vdW-DF-C09 gives ScBiSb2Se2Te4 [Pm] (+1% (010) biaxial strain) an atomic volume of 30.2 Å3/atom.